Simulation summary

[OFR2] cubic Mn6RuPd (space group Pm-3, No. 200) (remark: not the ground state; doubtful): DOS within ~0.2 eV of E_F = 1.142 states/eV per atom, spin polarization ratio near the Fermi energy = -11.72 %, maximum site-projected spin moment = 3.498 μ_B
[DFT-PBEsol] TiZr2C2 (space group Immm), +3% biaxial strain in the (001) plane, other dimensions held: DOS within ~0.2 eV of E_F = 0.518 states/eV per atom, energy relative to the unstrained structure = 33.91 meV per atom, ⟨σ_∥⟩ (tension positive) = 12.03 GPa